Computed values

r²SCAN+U predicts that Nb3V3O8 (Cm) has an elastic shear modulus of 88 GPa and a Young's modulus of elasticity of 223 GPa.
DFT-r2SCAN gives SrC6Cl (#164) an atomic volume of 14.5 Å³/atom.
DFT-r2SCAN predicts that Ni2CaSi2 (#139) has an increase in Raman shift of the highest-energy Raman-allowed mode under a linear compression of 1% of 13.3 cm-1.
Meep, on r²SCAN+rVV10 gives Ir5Se8 (#12) (gap: HSE06) a mask-induced best-focus difference between two pitches of 5.7 nm and an image contrast of the mask's dense lines of 97.3 %.
DFT-r2SCAN predicts that AlTaSi (#43) has a formation energy of -0.38 eV per atom.
DFT-r2SCAN gives the (0001) surface of LiCd2 (P6222) a surface energy per unit area of 0.43 J/m^2.
r²SCAN+U predicts that V5Na3O12 (#230) has a theoretical density of 3.64 g/cm3 and a ΔE vs. competing phases of -26 meV atom⁻¹.
DFT-r2SCAN predicts that Cs2K2Se (R-3m) has a bulk modulus of 6 GPa.